Computed values

At the binary-encounter-Bethe (BEB) theory on Hartree-Fock orbitals with an ωB97M-V threshold level, gaseous SnH(SiH3) (name: hydrido(silyl)tin) (remark: not checked against measurements) shows an electron-impact TICS at 70 eV of 9.63 Å², an electron-impact TICS at 100 eV of 8.66 Å², an electron-impact TICS at 200 eV of 6.15 Å², an electron-impact TICS at 500 eV of 3.31 Å² and an electron-impact TICS at 1000 eV of 1.94 Å².
At the r2SCAN ΔSCF on r2SCAN+rVV10 geometries level, a surface Ti atom (bonded to 5 O, and to Cl of the adsorbate; 0.7 Å below the adsorbate-free surface's top heavy atom; one of 3 alike) beside the adsorbed product of the step MoO2Cl* → MoO2* + Cl* (earlier: MoO2Cl2 dissociates at its bond to Cl) on bare TiO<sub>2</sub> anatase (101) surface (adsorption density 0.86 nm⁻²) (remark: its lab check passed, but had no case like this; the product may have lower forms; less sure for a transition metal in a compound) shows a binding energy offset of the titanium 2p3/2 photoemission peak from the substrate's own peak of 0.09 eV, a ΔBE_initial(Ti 2p3/2) vs. substrate peak of 0.09 eV and a final-state (screening) contribution to the Ti 2p3/2 binding energy shift from the substrate line of 0.00 eV.
At the HSE06 level, Pd on Si's site in beta-Si3N4 [P63/m] (net spin 2 μB at charge 0 and 3 μB at charge -1) (remark: the spin is unsure) shows a mass-weighted lattice relaxation ΔQ between the 0 and -1 charge states of 2.06 amu^½ Å and a largest atomic displacement between the 0 and -1 charge states of 0.17 Å.
At the RPBE//rev-vdW-DF2 level, Mo(NH<sub>2</sub>)F<sub>6</sub>* decomposition to Mo(NH<sub>2</sub>)F<sub>5</sub>* + F* over Mo/N-terminated β-Mo<sub>2</sub>N(001) (remark: the program warned about an electronic state) shows an activation energy from the adsorbed reactant of 0.02 eV.
At the HSE06 level, Cu on the Bi site in tellurobismuthite (Bi<sub>2</sub>Te<sub>3</sub>) (remark: a further charge may be stable; this method missed its lab check) shows a most positive stable charge state of 0.00 e and a lowest stable charge state of -2 e.
At the r2SCAN+rVV10 level, rutile TiO<sub>2</sub>–ZrO<sub>2</sub> with (110) superlattice ordering (Pc phase at zero stress, repeating sequence of 1 and 1 cation layers) (remark: not checked against measurements) shows an ECN of Zr of 6, a maximum atomic displacement of Zr relative to its ideal position of 0.03 Å and a maximum atomic displacement of O relative to its ideal position of 0.09 Å.
According to rev-vdW-DF2, loss of one I atom from adsorbed SiH<sub>2</sub>I<sub>2</sub> to the surface, forming SiH<sub>2</sub>I* and I*, on Si-terminated MoSi<sub>2</sub>(112) in the tetragonal phase (remark: this method missed its lab check) has an activation energy from the adsorbed reactant of 0.18 eV and a transition-state energy relative to the gas-phase reactant of -0.46 eV.
At the PBE0-D3(BJ)/SMD//B3LYP-D4 with no outer waters level, the aqueous complexation reaction [In(H<sub>2</sub>O)<sub>6</sub>]3+ + C<sub>2</sub>H<sub>3</sub>N<sub>3</sub> = [In(C<sub>2</sub>H<sub>3</sub>N<sub>3</sub>)(H<sub>2</sub>O)<sub>5</sub>]3+ + H<sub>2</sub>O (ligand, in any protonation state: 1,2,3-triazole) (remark: the same calculation in ωB97M-V/SMD missed its lab check; the method's mean absolute error on like measurements is 8.8 log units) shows a log10 K<sub>assoc</sub> at T = 25 °C of 2.6.
According to rev-vdW-DF2//r2SCAN+rVV10, the reaction O-H* + Ru(EtCp)(dmpd) → O-Ru(EtCp)* + Hdmpd (Ru(EtCp)(dmpd) = (2,4-dimethylpentadienyl)(ethylcyclopentadienyl)ruthenium) on amorphous HfO<sub>2</sub> film surface with an areal OH density of 6.7/nm² (simulation cell cross-section 1.19 nm²) (remark: r2SCAN+rVV10 missed its lab check on barriers; one patch of a glass that a learned potential made) has a transition-state energy relative to the adsorbed state of 1.26 eV and a transition-state energy relative to the separated reactants of 0.11 eV.
According to r2SCAN, an O atom (bonded to 3 In and 1 Ga at 2.00 to 2.29 Å) in In-Ga-Zn oxide (amorphous, 2:1:1 metal atomic ratio) (quenched structure 6, no defects) (remark: such values missed their lab check; a learned potential made the glass) has a ¹⁷O quadrupolar coupling constant C_Q of 1.34 MHz and an asymmetry η<sub>Q</sub> of the quadrupole coupling tensor of 0.73.
At the ωB97M-V//ωB97X-D3(BJ) level, the dissociation of rearranged BBrI<sub>2</sub>⁺ into BBrI and I⁺ in the gas phase (remark: not checked against measurements) shows a ΔE<sub>diss</sub>(0 K) of 4.36 eV.
According to r2SCAN, a freestanding 1.06 nm thick membrane with (110) surface orientation, made of IrAl [Pm-3m] (thickness: 5 atomic layers, adsorbate: O (ordered, top side only), coverage: 7.9 atoms/nm²) has a vertical distance of oxygen above the slab's uppermost atom of 0.84 Å, a shortest O(ads)–Al interatomic distance of 1.80 Å and a shortest O(ads)–Ir interatomic distance of 2.17 Å.
According to transition-state theory on optB88-vdW//r2SCAN+rVV10, the reaction Hf(NMe2)4 → Hf(NMe2)3* + NMe2* (Hf(NMe2)4 = tetrakis(dimethylamido)hafnium) at a full inhibitor layer of trimethoxy(propyl)silane (bound by Si(nPr)(OMe)3 → SiC6H15O3* + ½ H2; 1.9 per nm²) on bare Ru(0001) (1.57 nm² cell, gas at 10 Pa) (remark: not checked against measurements; from a constrained structure, not a true saddle; with estimated vibrations) has a common logarithm of the forward reaction rate coefficient (per second, from the adsorbed state) at 250 °C of -16.8.
According to transition-state theory on optB88-vdW//r2SCAN+rVV10, the reaction O-H* + MoO2Cl2 → O-MoO2Cl* + HCl on amorphous WO<sub>3</sub> with 4.1 OH/nm² (model of the native oxide on W) (1.46 nm² supercell, gas pressure 10 Pa) (remark: r2SCAN+rVV10 missed its lab check on sticking probabilities; a lower path may exist; one patch of a glass that a learned potential made; other bonds change too) has a log10 of the net rate per site in s⁻¹ at 150 °C, ignoring competing reactions of 2.5, a log10 of the net rate per site in s⁻¹ at 250 °C, ignoring competing reactions of 1.8, a log10 of the net rate per site in s⁻¹ at 350 °C, ignoring competing reactions of 1.4 and a log10 of the net rate per site in s⁻¹ at 450 °C, ignoring competing reactions of 1.1.
According to LDA on r2SCAN+rVV10 geometries, ferroelectric orthorhombic (Pca2_1) Hf<sub>0.5</sub>Zr<sub>0.5</sub>O<sub>2</sub>(001) sandwiched between short-circuited Si-terminated CoSi<sub>2</sub>(001) electrodes (8 cation planes thick, ordered alloy, fluorite-type CoSi2 strained to fit the film, abrupt single-domain model, polarization counted from cubic fluorite, with 1 O removed for each outermost cation at its top interface, polarized away from the top interface) (remark: the same calculation in HSE06 missed its lab check; the electrode is strained by up to 5.1%) has an electron barrier height for polarization directed away from the interface of 1.22 eV, an electron injection barrier at the electrode to which the polarization points of 1.24 eV, a hole barrier height for polarization directed away from the interface of 2.77 eV and a hole Schottky barrier height with polarization pointing toward the interface of 2.75 eV.
According to HSE06, F on C's site next to P on C's site in 4H-SiC [P63mc] (in its lowest form at each charge) (remark: not checked against measurements) has an Ω<sub>rel</sub> for q = +2 with E<sub>F</sub> at the valence-band maximum of 14.9 Å^3, a relaxation volume ΔV<sub>rel</sub> of the +2 charge state, Fermi energy at the conduction band edge of 15.6 Å^3, a biaxial strain coefficient of the formation energy ((001) plane, tensile strain positive) in charge state +2, Fermi energy at the valence-band maximum of -401 meV/%, a dE_f/dε for uniaxial stress ∥ [100] (ε > 0 in tension, q = +2, E<sub>F</sub> = E<sub>VBM</sub>, min. over orientations) of -250 meV/% and a maximum strain derivative of the defect formation energy over orientations, uniaxial tension along [100], charge state +2, Fermi level at the VBM of -1 meV/%.
According to r2SCAN-D4//ωB97X-D3(BJ), gaseous SiClBr (name: bromochlorosilylene) has an adiabatic IP of 9.15 eV.
According to ωB97M-V/SMD//B3LYP-D4, the aqueous cleavage of the Si-Cl bond of Si(SiH3)3-Cl (a cluster model of silicon after a halogen's etch) by water (helped by HF) (3 further explicit waters, etchant at 1 mol/L, associative path) (remark: this method missed its lab check) has a ΔE<sub>elec</sub> of the reactant complex vs. separated reactants of -31.7 kJ/mol, a ΔE<sub>el</sub>(separated reactants → intermediate adduct) of -32.1 kJ/mol, an electronic energy of TS2 (Si-Cl bond cleavage and H transfer) relative to the separated reactants of -24.4 kJ/mol and an E<sub>el</sub>(product complex) − E<sub>el</sub>(separated reactants) of -41.9 kJ/mol.
At the r2SCAN-D4//ωB97X-D3(BJ) level, Cl⁺ fragment ion production via e⁻ + ClNO → NO + Cl⁺ + 2e⁻ in the gas phase (remark: not checked against measurements) shows a thermodynamic energy threshold E<sub>thr</sub> at 0 K of 14.93 eV.
At the RPBE//r2SCAN+rVV10 level, a bare Rh(100) surface (1.15 nm^2 surface supercell) shows a work function Φ of 4.92 eV.
At the r2SCAN+rVV10 level, Mg-substituted wurtzite ZnO (33.3% cation-site substitution) ((0001) film, 0% epitaxial strain, one Zn<sub>32</sub>Mg<sub>16</sub>O<sub>48</sub> SQS supercell) shows an average Born dynamical charge of Zn transverse to the c axis of 2.01 e, a Z*<sub>33</sub>(Zn), mean, with axis 3 along c of 2.06 e, an average Born dynamical charge of Mg transverse to the c axis of 1.89 e, a Z*<sub>33</sub>(Mg), mean, with axis 3 along c of 1.97 e, an average Born dynamical charge of O transverse to the c axis of -1.97 e and a Z*<sub>33</sub>(O), mean, with axis 3 along c of -2.03 e.
According to harmonic transition-state theory on optB88-vdW//rev-vdW-DF2, the reaction SiCH3* → CH3* + Si* on Ru/Si-terminated CsCl-type RuSi(110) (remark: the same calculation in rev-vdW-DF2 missed its lab check on barriers) has a log10 of the forward rate constant in s⁻¹ at 200 °C of -2.8, a log10 of the forward rate constant in s⁻¹ at 300 °C of -0.2, a log10 of the forward rate constant in s⁻¹ at 400 °C of 1.6 and a log10 of the reverse rate coefficient in s⁻¹ per surface site at 300 °C, for unit coverages of the reacting species of 8.2.
At the r2SCAN+rVV10 level, a free-standing Hf<sub>0.5</sub>Zr<sub>0.5</sub>O<sub>2</sub> slab (parent phase: polar orthorhombic Pca21, orientation: (111), cation layers: 5) ([001] polar axis, Hf and Zr on alternating atomic planes, coverage per 45 Å² of 2 OH⁻ (positive face) and 2 H⁺ (negative face)) (remark: not checked against measurements; it may have no barrier to the lower form; only metastable) shows an average bond distance in metal layer 1 counting from the positively polarised surface of 2.121 Å, an average bond distance in metal layer 2 counting from the positively polarised surface of 2.150 Å, an average bond distance in metal layer 3 counting from the positively polarised surface of 2.150 Å, an average bond distance in metal layer 4 counting from the positively polarised surface of 2.141 Å and an average bond distance in metal layer 5 counting from the positively polarised surface of 2.120 Å.
At the ωB97M-V//ωB97X-D3(BJ) level, electron-attachment-induced PH<sub>3</sub> loss from gas-phase W(CO)<sub>3</sub>(PH<sub>3</sub>) giving W(CO)<sub>3</sub>⁻ (remark: not checked against measurements) shows a thermodynamic energy threshold E<sub>thr</sub> at 0 K of -0.16 eV.
According to harmonic transition-state theory on optB88-vdW//rev-vdW-DF2, the reaction AlBr2I* → AlBr2* + I* on Al/Sc-terminated Al3Sc(111) (remark: the same calculation in rev-vdW-DF2 missed its lab check on barriers; the saddle has no imaginary mode on a rigid slab) has a log10 of the forward rate constant in s⁻¹ at 200 °C of 11.3, a log10 of the forward rate constant in s⁻¹ at 300 °C of 11.5, a log10 of the forward rate constant in s⁻¹ at 400 °C of 11.6, a log10 of the reverse rate coefficient in s⁻¹ per surface site at 300 °C, for unit coverages of the reacting species of 10.2 and a base-10 logarithm of the reactive sticking coefficient at 300 °C of 0.0.
According to transition-state theory on r2SCAN+rVV10, the reaction OH* + ethanedithiol → C2H5S2* + H2O (ethanedithiol = 1,2-ethanedithiol) on amorphous Al<sub>2</sub>O<sub>3</sub> film surface with an areal OH density of 7.2/nm² (1.11 nm² supercell, gas pressure 10 Pa) (remark: this method missed its lab check on sticking probabilities; one patch of a glass that a learned potential made; the slab has a lower form) has a log10 of the net rate per site in s⁻¹ at 150 °C, ignoring competing reactions of 2.8, a log10 of the net rate per site in s⁻¹ at 250 °C, ignoring competing reactions of 1.8, a log10 of the net rate per site in s⁻¹ at 350 °C, ignoring competing reactions of 1.1 and a log10 of the net rate per site in s⁻¹ at 450 °C, ignoring competing reactions of 0.7.
According to PBEsol ΔSCF on r2SCAN+rVV10 geometries, an N atom (in C9H24HfN3; bonded to 2 C and Hf; accepting an H bond from O) of the adsorbed product of the step O-H* + Hf(NEtMe)4 → O-Hf(NEtMe)3* + HNEtMe on hydroxylated cubic bixbyite In<sub>2</sub>O<sub>3</sub>(111) (3.4 bridging OH/nm²) (adsorption density 0.56 nm⁻²) (remark: not checked against measurements; the product may have lower forms; less sure, as electrons probably drifted into a level that the hole pulls down) has a ΔBE(N 1s) relative to N bonded to 2 C and 1 Hf in Hf(NEtMe)4(g) of -0.79 eV.
At the HSE06-D3(BJ)//r2SCAN+rVV10 level, the reaction O-H* + Mo(NtBu)2(NMe2)2 → O-Mo(NtBu)2(NMe2)* + HNMe2 (Mo(NtBu)2(NMe2)2 = bis(tert-butylimido)bis(dimethylamido)molybdenum) at a full inhibitor layer of bis(dimethylamino)dimethylsilane (bound by SiMe2(NMe2)2 + H* → SiC4H12N* + C2H7N; 2.1 per nm²) on amorphous SiO2 with 4.1 OH per nm² (1.45 nm² cell) (remark: not checked against measurements; from a constrained structure, not a true saddle; one patch of a glass that a learned potential made; the slab has a lower form) shows a transition-state energy relative to the separated reactants of 0.17 eV and a transition-state energy relative to the adsorbed state of 1.04 eV.
According to transition-state theory on optB88-vdW//r2SCAN+rVV10 (no better than guessing on published processes), the initial uptake of tricarbonyl(trimethylenemethane)ruthenium after the inhibitor trimethoxy(propyl)silane (100 Pa; a layer with a one-molecule gap in each cell wherever it stays) on clean ruthenium (0001) versus OH-terminated amorphous TiO<sub>2</sub> (4.1 OH/nm²) (precursor supplied at 10 Pa) (remark: r2SCAN+rVV10 missed its lab check on sticking probabilities; first steps on ideal surfaces, not a film's selectivity; one patch of a glass that a learned potential made; this approach missed its lab check on selectivity; uptake on Ru(0001) may be too high) has a log10(R_Ru(0001)/R_TiO<sub>2</sub>) for uptake at 150 °C of 8.4.
At the PBE0-D3(BJ)//ωB97X-D3(BJ) level, the gas-phase dissociation Ru(allyl)Br(CO) → Ru(allyl)Br + CO (remark: not checked against measurements) shows a bond dissociation energy (BDE) at 0 K of 2.11 eV.
At the PBE0-D3(BJ)/SMD//B3LYP-D4 level, the aqueous cleavage of the Si-O bond of Si(OH)3-OSiH3 (a cluster model of SiO2) by H2SO4 (3 further explicit waters, etchant at 1 mol/L, its parts already together, associative path) (remark: this method missed its lab check) shows a ΔG<sub>RC</sub> relative to isolated reactants (T = 25 °C) of 7.2 kJ/mol, a ΔG(INT) vs. separated reactants (adduct, 25 °C) of 64.1 kJ/mol, a G(TS2) − G(separated reactants) for the Si–O bond-breaking step at 25 °C of 69.2 kJ/mol and a relative free energy of the product complex (PC) at 25 °C, with the sum of the isolated reactants set to zero of 32.9 kJ/mol.
At the HSE06 (partly with r2SCAN force constants) + T-matrix and Boltzmann transport level, Sb on Mg's site in MgO [Fm-3m] (charge +3, no free-carrier scattering, 1e20 defects/cm³) (remark: the same calculation in r2SCAN missed its lab check on dopants that give free carriers) shows a lattice thermal conductivity κ<sub>L</sub> at 300 K in the mass-only approximation for defect scattering of 44.2 W m-1 K-1.